DFT results

1. Hf2CuGa5 [P4/mmm]: phonons alone in r2SCAN, at 300 K mean free path of electrons at 300 K in r2SCAN 13.7 nm
2. Ti2CN [R-3m]: phonons alone in r2SCAN, at 300 K mean free path of electrons at 300 K in r2SCAN 7.0 nm
3. LaNiGa2 [Cmcm]: phonons alone in r2SCAN, at 300 K mean free path of electrons at 300 K in r2SCAN 6.1 nm
4. Ca2InN [Cmcm]: phonons alone in r2SCAN, at 300 K mean free path of electrons at 300 K in r2SCAN 3.8 nm
5. Y2Cu3Zn8Ga6 [R-3m]: phonons alone in r2SCAN, at 300 K mean free path of electrons at 300 K in r2SCAN 12.0 nm
6. ScNb2B6 [P6/mmm]: phonons alone in r2SCAN, at 300 K mean free path of electrons at 300 K in r2SCAN 14.6 nm
7. CaYAlSi2 [Pnma]: phonons alone in r2SCAN, at 300 K mean free path of electrons at 300 K in r2SCAN 12.5 nm
8. SmPd4Au5 [P4/m]: phonons alone in r2SCAN, at 300 K mean free path of electrons at 300 K in r2SCAN 16.1 nm
9. Hf4InSnC2 [P-6m2]: phonons alone in r2SCAN, at 300 K mean free path of electrons at 300 K in r2SCAN 10.1 nm
10. Sc3ReC4 [Immm]: phonons alone in r2SCAN, at 300 K mean free path of electrons at 300 K in r2SCAN 11.8 nm
11. Ti3Fe2Ru [P-3m1]: phonons alone in r2SCAN, at 300 K mean free path of electrons at 300 K in r2SCAN 35.8 nm
12. LiZnGe [P-6m2]: phonons alone in r2SCAN, at 300 K mean free path of electrons at 300 K in r2SCAN 14.5 nm
13. SrPt2AuB [P4mm]: phonons alone in r2SCAN, at 300 K mean free path of electrons at 300 K in r2SCAN 37.8 nm
14. ScMgAu2 [Fm-3m]: phonons alone in r2SCAN, at 300 K mean free path of electrons at 300 K in r2SCAN 7.6 nm
15. HfNb6Mo5 [P4/mmm]: phonons alone in r2SCAN, at 300 K mean free path of electrons at 300 K in r2SCAN 4.9 nm
16. SrCuZn2 [Cmcm]: phonons alone in r2SCAN, at 300 K mean free path of electrons at 300 K in r2SCAN 8.3 nm
17. Ni7Be4Zn2Si [P4/mmm]: phonons alone in r2SCAN, at 300 K mean free path of electrons at 300 K in r2SCAN 17.8 nm
18. ScPdZn [Cmcm]: phonons alone in r2SCAN, at 300 K mean free path of electrons at 300 K in r2SCAN 8.0 nm
19. Tc9Ni [Amm2]: phonons alone in r2SCAN, at 300 K mean free path of electrons at 300 K in r2SCAN 1.9 nm
20. Ir3Sn2Bi [P-62m]: phonons alone in r2SCAN, at 300 K mean free path of electrons at 300 K in r2SCAN 16.5 nm
21. ordered PtHg0.2Zn0.8 [P4/m]: phonons alone in r2SCAN, at 300 K mean free path of electrons at 300 K in r2SCAN 28.2 nm
22. ScTiNbB6 [P6mm]: phonons alone in r2SCAN, at 300 K mean free path of electrons at 300 K in r2SCAN 24.5 nm
23. Sc3Hf3Os4Ir2 [P-3m1]: phonons alone in r2SCAN, at 300 K mean free path of electrons at 300 K in r2SCAN 87.2 nm
24. Zr6N5 [P4/mmm]: phonons alone in r2SCAN, at 300 K mean free path of electrons at 300 K in r2SCAN 2.9 nm